DFT results

| Compound | Space group | Case | Functional | Remark | Result |
|---|---|---|---|---|---|
| monoclinic ZrO2 | P21/c | Ag on Zr's site, net spin 1 μB at charge -2 and 0 μB at charge -3 | HISS | the host also self-traps holes; such values missed their lab check | full width at half maximum of the emission band at 0 K for hole capture at charge -3 0.45 eV |
| Ti3SiC2 | P63/mmc | Rh migration by the vacancy mechanism, on Si's site, paired with a vacancy of Si | r2SCAN meta-GGA | - | Bader charge on Rh at the saddle point -1.41 e; μ(Rh) at the transition state 0 μB; V_rel (saddle point) 6.0 Å3; minimum Rh-Si distance at the transition state 2.40 Å; minimum Rh-Ti distance at the transition state 2.61 Å |
| surface reaction CHCHCHC* → C2H2* + CHC* on C54 TiSi2(131) (Si/Ti termination, a < b < c setting) | - | - | optB88-vdW//rev-vdW-DF2 | not checked against measurements | reaction energy with each species adsorbed separately 0.53 eV |
| wurtzite aluminum nitride | - | Au substituting for Al, total spin moment of 1 μB in the -1 charge state and 0 μB in the -2 charge state | r2SCAN meta-GGA | the carrier changes its orbital on the way; from an extrapolated curve; such barriers missed their lab check, and real ones can be far lower | classical h⁺ capture barrier (CCD curve crossing, q_initial = -2) 0.92 eV |